Calculated properties

| Formula | Symmetry | System | Functional | Remark | Result |
|---|---|---|---|---|---|
| MgCu2P2O8 | C2 | V_O⁰ (site 2 of 4), 52-atom simulation cell | r2SCAN+D3(BJ) | - | net magnetic moment of the simulation cell (spin only) 8 Bohr magnetons; largest local magnetic moment (spin contribution) 0.738 Bohr magnetons |
| cotunnite-type calcium fluoride | - | Rh_Ca, site fraction 1/8 | LAK | - | net magnetic moment of the simulation cell (spin only) 3 Bohr magnetons; largest local magnetic moment (spin contribution) 2.549 Bohr magnetons |
| Sn4PtS10 | P-3m1 | Sb_S (site 3 of 5), site fraction 1/30 | DFT (LDA) | doubtful: the moment doesn't fit the electron count, so bands are partly filled on this k-mesh | net magnetic moment of the simulation cell (spin only) 0.750 Bohr magnetons; largest local magnetic moment (spin contribution) 0.119 Bohr magnetons |
| Cs4Cl3Br | Pm-3m | neutral Cs vacancy (next to 2 Br and 4 Cl), 32-atom cell | DFT (r2SCAN) | doubtful | net magnetic moment of the simulation cell (spin only) 1 Bohr magnetons |
| 2H-ScCuO2 | P6_3/mmc | Cr_Sc, doped with 12.5% chromium | PBEsol+U+SOC | - | net magnetic moment of the simulation cell (spin only) 2.999 Bohr magnetons; largest local magnetic moment (spin contribution) 3.014 Bohr magnetons; maximum absolute local orbital moment 0.040 Bohr magnetons |
| ordered Cd0.5Zn0.5O | R3m | V_Zn⁰ (site 2 of 2), 32-atom simulation cell | DFT-PBEsol | doubtful: the moment doesn't fit the electron count, so bands are partly filled on this k-mesh | net magnetic moment of the simulation cell (spin only) 1.774 Bohr magnetons; largest local magnetic moment (spin contribution) 0.288 Bohr magnetons |
| geikielite (MgTiO3) | R-3 | Lu substituting for Ti, 1 in 8 | r2SCAN+rVV10 | - | net magnetic moment of the simulation cell (spin only) 1 Bohr magnetons; largest local magnetic moment (spin contribution) 0.112 Bohr magnetons |
| YSc2N3 | Pmmn | C_N (next to 4 Sc and 2 Y), doped with 8.33% carbon | DFT-PBEsol | doubtful | net magnetic moment of the simulation cell (spin only) 0.273 Bohr magnetons; largest local magnetic moment (spin contribution) 0.099 Bohr magnetons |
| SrBi2ZrO6 | R3 | Sn_Bi (site 2 of 2), site fraction 1/8 | DFT (r2SCAN) | - | net magnetic moment of the simulation cell (spin only) 1 Bohr magnetons; largest local magnetic moment (spin contribution) 0.181 Bohr magnetons |
| MgCdZn2O4 | I-4 | P_O, site fraction 1/16 | DFT-PBEsol | doubtful | net magnetic moment of the simulation cell (spin only) 0.333 Bohr magnetons; largest local magnetic moment (spin contribution) 0.113 Bohr magnetons |
| CdZn2Se3 | I-4m2 | Ag_Cd, site fraction 1/5 | DD-r2SCANH | doubtful | net magnetic moment of the simulation cell (spin only) 1 Bohr magnetons; largest local magnetic moment (spin contribution) 0.127 Bohr magnetons |
| Mg3Zn5O8 | R3m | neutral Zn vacancy (site 2 of 5), 48-atom cell | DFT (r2SCAN) | - | net magnetic moment of the simulation cell (spin only) 1.96 Bohr magnetons; largest local magnetic moment (spin contribution) 0.391 Bohr magnetons |
| Li14MnCuO9 | P3 | V_Li⁰ (site 3 of 6), 25-atom simulation cell | HSE03 | - | net magnetic moment of the simulation cell (spin only) 3 Bohr magnetons; largest local magnetic moment (spin contribution) 2.586 Bohr magnetons |
| CaAl2B2O7 | R32 | Sn_Al, site fraction 1/8 | PBEsol+U | - | net magnetic moment of the simulation cell (spin only) 1 Bohr magnetons; largest local magnetic moment (spin contribution) 0.361 Bohr magnetons |
| Ba2HfO4 | I4/mmm | Lu_Hf, site fraction 1/5 | DFT (r2SCAN) | doubtful | net magnetic moment of the simulation cell (spin only) 1 Bohr magnetons |
| high-temperature barium metasilicate | - | vanadium-on-silicon substitution, site fraction 1/8 | r2SCAN+rVV10 | - | net magnetic moment of the simulation cell (spin only) 1 Bohr magnetons; largest local magnetic moment (spin contribution) 0.769 Bohr magnetons |